Computed values

With DFT-r2SCAN, we obtain for trigonal Al$_{2}$B$_{2}$Na$_{2}$O$_{7}$ in P$\bar{3}$1c, #163 a magnetic moment of 0.00 μB per atom. With DFT-PBE, we obtain for cubic CaO$_{4}$Pd$_{3}$ in Pm$\bar{3}$n, #223 a magnetic moment of 0.00 μB per atom. Calculations on CoGeF6 in R-3 with DFT-r2SCAN yield a magnetic moment of 0.00 μB per atom. With r2SCAN+U, we obtain for tetragonal NiO$_{4}$W in P$\bar{4}$2$_{1}$m, #113 a magnetic moment of 0.00 μB per atom. Calculations on NiS3 in P21 with DFT-PBE yield a magnetic moment of 0.00 μB per atom. With r2SCAN+rVV10, we obtain for monoclinic Cs$_{6}$Fe$_{2}$O$_{5}$ in Cm, #8 a magnetic moment of 0.00 μB per atom. With DFT-r2SCAN, we obtain for tetragonal Li$_{3}$MnSb$_{2}$ in I$\bar{4}$2d, #122 a magnetic moment of 0.67 μB per atom. With r2SCAN+rVV10, we obtain for BiBO3 in P21 a magnetic moment of 0.00 μB per atom. Calculations on orthorhombic GeRuTb in Pnma, #62 with DFT-PBE (remark: 4f moments left out) yield a magnetic moment of 0.00 μB per atom. Calculations on monoclinic O$_{3}$PbSe in Pc, #7 with DFT-PBE yield a magnetic moment of 0.00 μB per atom. Calculations on PaUTi in P63/mmc with DFT-r2SCAN yield a magnetic moment of 0.00 μB per atom. With DFT-PBE, we obtain for HoRuB2 in Pnma (remark: 4f moments left out) a magnetic moment of 0.00 μB per atom. With r2SCAN+rVV10, we obtain for Rb2NiC2 in P-3m1 a magnetic moment of 0.00 μB per atom. With DFT-r2SCAN, we obtain for orthorhombic Ca$_{2}$CoO$_{5}$Tc in Pnma, #62 a magnetic moment of 0.00 μB per atom. Calculations on monoclinic Cl$_{3}$H$_{3}$NP in Cm, #8 with r2SCAN+D4 yield a magnetic moment of 0.00 μB per atom. With r2SCAN+U, we obtain for triclinic FeVO4 in P-1 a magnetic moment of 0.00 μB per atom. Calculations on tetragonal Cl$_{5}$Mn$_{4}$N in I$\bar{4}$, #82 with r2SCAN+U yield a magnetic moment of 0.00 μB per atom. With DFT-r2SCAN, we obtain for orthorhombic BCa$_{2}$FN$_{2}$ in Immm, #71 a magnetic moment of 0.00 μB per atom. With DFT-r2SCAN, we obtain for tetragonal B$_{2}$NiTa$_{2}$ in P4/mbm, #127 a magnetic moment of 0.00 μB per atom. With DFT-r2SCAN, we obtain for NdMnSi in P4/nmm (remark: 4f moments left out) a magnetic moment of 0.00 μB per atom. Calculations on orthorhombic I$_{3}$RbSn in Cmcm, #63 with DFT-r2SCAN yield a magnetic moment of 0.00 μB per atom. Calculations on cubic ScTiZn$_{2}$ in Fm$\bar{3}$m, #225 with DFT-PBE yield a magnetic moment of 0.00 μB per atom. With DFT-r2SCAN, we obtain for CrMnRuIn in F-43m a magnetic moment of 0.05 μB per atom. Calculations on hexagonal Gd$_{2}$ReRu$_{3}$ in P6$_{3}$/mmc, #194 with DFT-r2SCAN yield a magnetic moment of 2.31 μB per atom.